reaction Ru(MeCp)2(g) + 17 CH3CH2OH(g) → Ru(s) + 17 CH3CHO(g) + 12 CH4(g) | rev-vdW-DF2 (remark: this method missed its lab check, putting depositions too far uphill) | electronic energy of reaction 2.11 eV | Gibbs free energy change at 200 °C for gaseous reactants and products each at 1 bar -8.08 eV | Gibbs free energy change at 300 °C for gaseous reactants and products each at 1 bar -9.79 eV | Gibbs free energy change at 400 °C for gaseous reactants and products each at 1 bar -11.49 eV
MoF6(g) + 3 H2(g) → Mo(s) + 6 HF(g) | r2SCAN+rVV10//rev-vdW-DF2 (remark: this method missed its lab check, putting depositions too far uphill) | electronic energy of reaction 1.54 eV | Gibbs free energy change at 200 °C for gaseous reactants and products each at 1 bar 0.34 eV | Gibbs free energy change at 300 °C for gaseous reactants and products each at 1 bar 0.01 eV | Gibbs free energy change at 400 °C for gaseous reactants and products each at 1 bar -0.31 eV